Calculated properties

## LaAu2Al4Si (P4/nmm)
r2SCAN results
electronic DOS at the Fermi energy: 0.21 per eV per atom

## Nb2IrB2 (P4/mbm)
r2SCAN results
electronic DOS at the Fermi energy: 0.66 per eV per atom

## YSc<sub>2</sub>RhAl<sub>3</sub>Si<sub>2</sub> (Amm2, No. 38)
r2SCAN results
electronic DOS at the Fermi energy: 0.29 per eV per atom

## Ba2Pd6GaSb (R-3m)
r2SCAN results
electronic DOS at the Fermi energy: 0.16 per eV per atom

## MnCuAu (I4mm, No. 107)
r2SCAN results
electronic DOS at the Fermi energy: 0.27 per eV per atom

## Ba<sub>3</sub>Rh<sub>3</sub>In<sub>2</sub> (Pnma, No. 62)
r2SCAN results
electronic DOS at the Fermi energy: 0.67 per eV per atom

## Ca<sub>2</sub>Pd<sub>2</sub>Al (Fdd2, No. 43)
r2SCAN results
electronic DOS at the Fermi energy: 0.45 per eV per atom

## La<sub>2</sub>RhZnIn (P2<sub>1</sub>/m, No. 11)
r2SCAN results
electronic DOS at the Fermi energy: 0.47 per eV per atom

## Ba<sub>4</sub>PdGa (C2/c, No. 15)
r2SCAN results
electronic DOS at the Fermi energy: 0.55 per eV per atom

## TiZn<sub>3</sub> (Pmmn, No. 59)
r2SCAN results
electronic DOS at the Fermi energy: 0.56 per eV per atom

## La<sub>3</sub>Pd<sub>2</sub>Cu<sub>4</sub> (C2/m, No. 12)
r2SCAN results
electronic DOS at the Fermi energy: 0.67 per eV per atom

## Ba<sub>6</sub>Sr<sub>12</sub>Ca (R-3, No. 148)
r2SCAN results
electronic DOS at the Fermi energy: 0.92 per eV per atom

## YMgAg6 (C2/m)
r2SCAN results
electronic DOS at the Fermi energy: 0.40 per eV per atom

## Zr<sub>3</sub>InCN (P-3m1, No. 164)
r2SCAN results
electronic DOS at the Fermi energy: 0.42 per eV per atom

## CaNi<sub>5</sub>Sn (Pnma, No. 62)
r2SCAN results
electronic DOS at the Fermi energy: 0.83 per eV per atom

## Rh<sub>3</sub>InAl<sub>2</sub> (P4/mmm, No. 123)
r2SCAN results
electronic DOS at the Fermi energy: 0.28 per eV per atom

## CaNiRhGe<sub>2</sub> (I-4m2, No. 119)
r2SCAN results
electronic DOS at the Fermi energy: 0.55 per eV per atom

## Gd2AgAl3 (R-3m)
r2SCAN results
electronic DOS at the Fermi energy: 0.49 per eV per atom

## MnGeO (P1, No. 1)
r2SCAN results
electronic DOS at the Fermi energy: 0.19 per eV per atom

## YW2Si2 (I4/mmm)
r2SCAN results
electronic DOS at the Fermi energy: 0.67 per eV per atom

## Sr<sub>5</sub>Ag<sub>2</sub>In (I4/mcm, No. 140)
r2SCAN results
electronic DOS at the Fermi energy: 0.63 per eV per atom

## Au<sub>2</sub>Zn<sub>3</sub>Al (Cmcm, No. 63)
r2SCAN results
electronic DOS at the Fermi energy: 0.22 per eV per atom

## Ba<sub>6</sub>Mg<sub>5</sub>In (Immm, No. 71)
r2SCAN results
electronic DOS at the Fermi energy: 0.77 per eV per atom

## PtAl<sub>6</sub>Si<sub>2</sub> (P-62m, No. 189)
r2SCAN results
electronic DOS at the Fermi energy: 0.23 per eV per atom